First-principles data

insertion SiH2I2(g) + GeH2(g) → GeH3SiHI2(g) by PW6B95-D3(BJ)//ωB97X-D3(BJ) (remark: the same calculation in ωB97M-V missed its lab check on activation energies; part of the path wasn't followed, so the barrier may be higher) → transition-state enthalpy at 298 K (relative to the separated reactants, singlet path) -33.4 kJ/mol
metathesis reaction W(CH3)6 + Zn(C2H5)2 → W(C2H5)(CH3)5 + Zn(C2H5)(CH3) in the gas phase by ωB97M-V//ωB97X-D3(BJ) (remark: not checked against measurements) → transition-state enthalpy at 298 K (relative to the separated reactants, singlet path, step 1 of 2) 0.7 kJ/mol
gas-phase ligand exchange Ni(acac)2 + AlH(CH3)2 → NiH(acac) + Al(acac)(CH3)2, acac: acetylacetonate by ωB97M-V//ωB97X-D3(BJ) (remark: not checked against measurements; a ground state's spin is unsure) → transition-state enthalpy at 298 K (relative to the separated reactants, triplet path, step 2 of 2) -119.2 kJ/mol
insertion MoO2Cl2(g) + GeH2(g) → MoO2(GeH2Cl)Cl(g) by PBE0-D3(BJ)//ωB97X-D3(BJ) (remark: the same calculation in ωB97M-V missed its lab check on activation energies) → transition-state enthalpy at 298 K (relative to the separated reactants, singlet path, step 2 of 2) -140.4 kJ/mol
gas-phase ligand exchange Ti(CH3)2Cp2 + AlH3 → TiH(CH3)2Cp + AlH2Cp by r²SCAN-D4//ωB97X-D3(BJ) (remark: not checked against measurements) → transition-state enthalpy at 298 K (relative to the separated reactants, singlet path, step 1 of 2) 32.8 kJ/mol
homogeneous gas-phase conversion of NbBr5 to Nb(N(CH3)2)Br4 by ligand exchange with Al(N(CH3)2)3 releasing Al(N(CH3)2)2Br by PW6B95-D3(BJ)//ωB97X-D3(BJ) (remark: not checked against measurements) → transition-state enthalpy at 298 K (relative to the separated reactants, singlet path, step 2 of 2) -115.9 kJ/mol
gas-phase formation of Pt(CH3O)2(CO)2 and HCl from Pt(CH3O)Cl(CO)2 and CH3OH by protonolysis by r²SCAN-D4//ωB97X-D3(BJ) (remark: the same calculation in ωB97M-V missed its lab check on activation energies; a lower saddle may exist) → transition-state enthalpy at 298 K (relative to the separated reactants, singlet path, step 1 of 2) 41.7 kJ/mol
gas-phase ligand exchange Pt(acac)2 + SiCl4 → Pt(acac)Cl + SiCl3OC(CH3)(CHC(CH3)(O)), acac: acetylacetonate by PBE0-D3(BJ)//ωB97X-D3(BJ) (remark: not checked against measurements) → transition-state enthalpy at 298 K (relative to the separated reactants, singlet path, step 2 of 2) 71.4 kJ/mol
the gas-phase ligand exchange Rh(hfac)(CO)2 + Si2H6 → RhH(CO)2 + CF3C(O)CHC(CF3)OSiH2SiH3, hfac: hexafluoroacetylacetonate by PW6B95-D3(BJ)//ωB97X-D3(BJ) (remark: not checked against measurements) → transition-state enthalpy at 298 K (relative to the separated reactants, singlet path, step 2 of 2) 104.1 kJ/mol
metathesis reaction WBr5 + Al(CH3)3 → W(CH3)Br4 + Al(CH3)2Br in the gas phase by ωB97M-V//ωB97X-D3(BJ) (ωB97X-V for some structures) (remark: not checked against measurements; part of the path wasn't followed, so the barrier may be higher; strong spin-orbit coupling is left out) → transition-state enthalpy at 298 K (relative to the separated reactants, doublet path) -34.7 kJ/mol
gas-phase N2H4 activation by RuCl2(CO)2 through oxidative addition to yield Ru(NH2)2Cl2(CO)2 by PBE0-D3(BJ)//ωB97X-D3(BJ) (remark: the same calculation in ωB97M-V missed its lab check on activation energies; spin-contaminated) → transition-state enthalpy at 298 K (relative to the separated reactants, singlet path, step 2 of 2) 36.3 kJ/mol
the gas-phase oxidative addition Ru(CH2CHCHCH2)(CO)2 + CH4 → RuH(CH2CHCHCH2)(CH3)(CO)2 by PBE0-D3(BJ)//ωB97X-D3(BJ) (remark: the same calculation in ωB97M-V missed its lab check on activation energies) → transition-state enthalpy at 298 K (relative to the separated reactants, singlet path, step 2 of 2) 57.9 kJ/mol
formation of RhH(O)(PF3)3 and N2 from RhH(PF3)3 and N2O by gas-phase O-atom transfer by ωB97M-V//ωB97X-D3(BJ) (remark: this method missed its lab check on activation energies; a far lower saddle may exist) → transition-state enthalpy at 298 K (relative to the separated reactants, triplet path, step 2 of 2) 159.2 kJ/mol
the gas-phase ligand exchange Ir(hfac)(CO)2 + BH3 → IrH(CO)2 + BH2OC(CF3)(CHC(CF3)(O)), hfac: hexafluoroacetylacetonate by ωB97M-V//ωB97X-D3(BJ) (remark: not checked against measurements) → transition-state enthalpy at 298 K (relative to the separated reactants, singlet path, step 1 of 2) -0.5 kJ/mol
protolysis of Ta(C5H5)(CO)4 with HI in the gas phase, yielding TaI(CO)4 + CpH by r²SCAN-D4//ωB97X-D3(BJ) (remark: the same calculation in ωB97M-V missed its lab check on activation energies; DFT didn't confirm the whole path; part of the path wasn't followed, so the barrier may be higher) → transition-state enthalpy at 298 K (relative to the separated reactants, singlet path) 120.6 kJ/mol
silylation Pt(acac)2 + SiHCl3 → Pt(SiCl3)(acac) + acacH in the gas phase, Hacac: acetylacetone (enol), acac: acetylacetonate by PW6B95-D3(BJ)//ωB97X-D3(BJ) (remark: not checked against measurements) → transition-state enthalpy at 298 K (relative to the separated reactants, singlet path, step 2 of 2) 41.9 kJ/mol
the gas-phase ligand exchange ZrF4 + SiH2Cl2 → ZrHF3 + SiHCl2F by ωB97M-V//ωB97X-D3(BJ) (remark: not checked against measurements) → transition-state enthalpy at 298 K (relative to the separated reactants, singlet path, step 1 of 2) 65.8 kJ/mol